Compound; Space group; System; Theory; Remark; Ordinary low-field Hall coefficient RH at 295 K (negative for electrons) [×10⁻¹⁰ m³/C]
fluorite-type PtGa2; Fm-3m; r2SCAN structure; r2SCAN + SOC + Boltzmann transport with a constant mean free path; the same calculation in r2SCAN missed its lab check; 0.563